Computed values

At the r²SCAN on HSE06 geometries level, C on O's site next to interstitial F in alpha-quartz SiO2 in P3221 (charge 0, spin 1/2, about C1 symmetry, nucleus: C with 1 F at 1.36 Å and 2 Si at 1.82 Å, part of the defect and with the most spin) shows a Voronoi spin population of the atom of 0.763 electrons.
At the PBEsol on HSE06 geometries level, Pt on Si's site next to interstitial O in diamond cubic Si in Fd-3m (charge -1, spin 1/2, about Cs symmetry, nucleus: Si with 1 Pt at 2.29 Å and 3 Si at 2.32 to 2.40 Å, 2.29 Å from the atom with the most spin) (remark: not a gapped ground state in this method; sensitive to the k-mesh) shows a Voronoi spin population of the atom of 0.019 electrons.
At the r²SCAN on HSE06 geometries level, a Pt atom occupying a Si lattice site in β-silicon nitride in #176 (charge +1, spin 1/2, about Cs symmetry, nucleus: Si with 4 N at 1.71 to 1.74 Å, 3.15 Å from the atom with the most spin) shows a Voronoi spin population of the atom of 0.004 electrons.
At the PBEsol on HSE06 geometries level, a C-site vacancy in 4H-silicon carbide (4H polytype, charge +1, spin 1/2, on the quasi-cubic site of C, about Cs symmetry, nucleus: Si with 4 C at 1.88 to 1.90 Å, 3.03 Å from the atom with the most spin, mean of 2 alike) shows a Voronoi spin population of the atom of 0.011 electrons.
At the r²SCAN on HSE06 geometries level, a defect pair of a C atom occupying an O lattice site and interstitial H in monoclinic hafnium oxide in #14 (charge 0, spin 1/2, on the O site with 3 Hf at a mean 2.08 Å, about C1 symmetry, nucleus: Hf with 6 O at 2.03 to 2.27 Å and 1 C at 2.30 Å, 2.3 Å from the atom with the most spin) (remark: this charge is never the stable one) shows a Voronoi spin population of the atom of 0.040 electrons.